Within r²SCAN, SrMg5Sb4 (P-3m1, trigonal) is found to have a lowest zone-center optical phonon frequency (negative if imaginary) of 43.92 1/cm, a lattice thermal conductivity at 300 K, averaged over x, y and z of 1.408 W m⁻¹ K⁻¹, a phonon thermal conductivity perpendicular to the c-axis at 300 K of 1.348 W m⁻¹ K⁻¹, a lattice thermal conductivity in the c direction at 300 K of 1.529 W m⁻¹ K⁻¹ and an average lattice thermal conductivity of the isotopically pure crystal at 300 K of 1.422 W m⁻¹ K⁻¹.